First-principles data

1. monoclinic hafnia (space group P2_1/c), complex formed by a silicon-for-hafnium substitution and a zirconium-for-hafnium substitution, charge +1, spin 1/2, about C1 symmetry, nucleus: Zr with 7 O at 2.01 to 2.52 Å, part of the defect, 4.1 Å from the atom with the most spin: DFT-HSE06 (remark: the isotropic part is numerically unsure by about 3 MHz; the isotropic part lacks core polarization) isotropic ⁹¹Zr HFCC 0.21 MHz
2. monoclinic ZrO2 (space group P21/c), C on O's site next to F on O's site, charge 0, spin 1/2, on the O site with 4 Zr at a mean 2.21 Å and the O site with 3 Zr at a mean 2.09 Å, about C1 symmetry, nucleus: Zr with 5 O at 2.03 to 2.30 Å, 1 C at 2.20 Å and 1 F at 2.35 Å, 2.2 Å from the atom with the most spin: DD-PBE0 on HSE06 geometries (remark: this charge is never the stable one; the isotropic part is numerically unsure by about 3 MHz; the isotropic part lacks core polarization) isotropic ⁹¹Zr HFCC -26.4 MHz
3. ordered Hf0.5Zr0.5O2 (space group Pc), complex formed by a carbon-for-oxygen substitution and a tantalum-for-hafnium substitution, polar orthorhombic phase, Hf and Zr in alternate (001) planes, charge 0, spin 1/2, on the O site with 2 Hf and 1 Zr at a mean 2.11 Å, about C1 symmetry, nucleus: Zr with 6 O at 2.04 to 2.30 Å and 1 C at 2.26 Å, 2.26 Å from the atom with the most spin: r2SCAN on HSE06 geometries (remark: hardly checked against measurements for such a metal; this charge is never the stable one; the isotropic part is numerically unsure by about 3 MHz; the isotropic part lacks core polarization; in a test radical the isotropic part was over 25% off the all-electron value) isotropic ⁹¹Zr HFCC 5.78 MHz
4. tetragonal zirconium orthosilicate (space group I4_1/amd), complex formed by a nitrogen-for-oxygen substitution and an oxygen vacancy defect, charge 0, spin 1/2, about Cs symmetry, nucleus: Zr with 1 N at 2.11 Å and 7 O at 2.14 to 2.34 Å, 3.55 Å from the atom with the most spin: r2SCAN on HSE06 geometries (remark: this charge is never the stable one; the isotropic part is numerically unsure by about 3 MHz; the isotropic part lacks core polarization; in a test radical the isotropic part was over 25% off the all-electron value) isotropic ⁹¹Zr HFCC -37.2 MHz